According to HSE06 on r2SCAN geometries, a Ga atom (bonded to 4 O; 3.36 Å from the defect) at an O vacancy holding one H (charge +1; as H on metal; the missing O was bonded to 2 In and 2 Ga; nearest metals In at 2.0 Å, Ga at 2.3 Å, In at 2.3 Å, Ga at 2.4 Å and In at 2.9 Å) in In-Ga-Zn oxide (amorphous, 3:2:1 metal atomic ratio) (remark: such values missed their lab check; a learned potential made the glass) has a nuclear quadrupole coupling constant C_Q of ⁷¹Ga of 25.6 MHz. According to HSE06 on r2SCAN geometries, a Ga atom (neighbours O at 1.84, 1.85 and 1.91 Å; H at 1.62 Å; nearest metal Zn at 2.69 Å; 1.62 Å from the defect) at an O vacancy holding one H (charge +1; as H on metal; the missing O was bonded to 2 Ga and 1 Zn; nearest metals Ga at 1.8 Å, Zn at 1.9 Å, Ga at 2.6 Å, Ga at 2.7 Å and Ga at 3.7 Å) in In-Ga-Zn oxide (amorphous, 2:1:1 metal atomic ratio) (remark: such values missed their lab check; a learned potential made the glass) has a nuclear quadrupole coupling constant C_Q of ⁷¹Ga of 21.7 MHz and a quadrupolar asymmetry of 0.80.